DFT results

Crystal, Symmetry, Method, Magnetic moment [Bohr magnetons per atom]
Nb1 O6 Ru1 Sr2, I4/m, PBEsol, 0.09
Mn1 O6 Sn1 Ti2, R3, LDA, 0.50